## interstitial F in amorphous In-Zn oxide (In:Zn = 2:1), charge -1, as a fluoride ion, with F bonded to Zn at 2.07 Å, In at 2.18 Å, In at 2.47 Å
r²SCAN results
remark: a learned potential made the glass
wavenumber of the highest harmonic normal mode of the defect in a frozen host: 367 cm⁻¹
Bader effective charge of that F: -0.80 e

## TiSi2(001) (Strukturbericht C54, clean surface), surface Ti atom (bonded to 8 Si, and to F of the adsorbate; level with the adsorbate-free surface's top heavy atom) beside intact adsorbed CF3, coverage 0.64 per nm²
r2SCAN ΔSCF on r2SCAN+rVV10 geometries results
remark: its lab check passed, but had no case like this; the thin slab distorts; the surface is metastable, as it has a lower form
Ti 2p3/2 core-level shift with respect to the substrate line: 0.60 eV
initial-state contribution to the Ti 2p3/2 core-level shift relative to the substrate peak: 0.96 eV
screening component of the substrate-referenced titanium 2p3/2 binding-energy shift: -0.36 eV